DFT results

Formula	System	Method	Remark	Result
α-cristobalite SiO2(101) with 4.9 single silanols per nm²	reaction O-H* + SiH4 → O-SiH3* + H2 (first ligand exchange), 1.63 nm² cell	transition-state theory on r2SCAN+rVV10	this method missed its lab check on barriers	log10[k(300 °C)/s⁻¹], starting from the adsorbed state -2.1; log10[k(400 °C)/s⁻¹], starting from the adsorbed state -0.2
otherwise H-covered Si(110)	reaction SiHCl3(g) → SiCl3* + H* (dissociative adsorption) at two bonded surface atoms (bare Si and bare Si), 1.25 nm² cell	transition-state theory on rev-vdW-DF2//r2SCAN+rVV10	r2SCAN+rVV10 missed its lab check on barriers	log10[k(800 °C)/s⁻¹], starting from the adsorbed state 9.0; log10[k(1000 °C)/s⁻¹], starting from the adsorbed state 9.4
Si0.5Ge0.5(100)-(2×1), with one Cl on each dimer atom	etch step (*Si)SiCl3 + Cl(g) → *Si• + SiCl4(g) (Cl• breaking the last Si-Si back bond; once the site has reacted with 2 Cl2), 1.22 nm² cell	transition-state theory on HSE06-D3(BJ)//r2SCAN+rVV10	this method missed its lab check on barriers; includes the strain of a crowded layer; one random arrangement of the alloy; semilocal DFT tends to lower or remove radicals' barriers	log10 of the kinetic constant in s⁻¹ for the adsorbed molecule passing over the barrier at 25 °C 2.0; log10 of the kinetic constant in s⁻¹ for the adsorbed molecule passing over the barrier at 250 °C 6.4; log10 of the kinetic constant in s⁻¹ for the adsorbed molecule passing over the barrier at 600 °C 8.8